Simulation summary

formula & case & functional & remark & result \\
\hline
TiCl4* on rutile SnO2(110) fluorinated with 4.7 on-top and 4.7 bridging F per nm² & adsorbed as the whole molecule, 0.78 per square nanometre & r²SCAN+rVV10 & the gap nearly closes, so it's sensitive to the cell and method & shortest Ti_ads–F_surf bond distance 2.29 angstrom; largest Δr(Ti–Cl) upon adsorption 0.109 angstrom \\
TiCl4 adsorbed on GaN(10-10), with one F on each top Ga and one H on each top N & coverage 1.01 per nm², intact & r²SCAN+rVV10 & at best metastable, as a reacted form is lower in r2SCAN+rVV10 & shortest Ti_ads–F_surf bond distance 2.21 angstrom; shortest N-H···Cl hydrogen bond length, from surface H to acceptor Cl 2.42 angstrom; largest Δr(Ti–Cl) upon adsorption 0.146 angstrom \\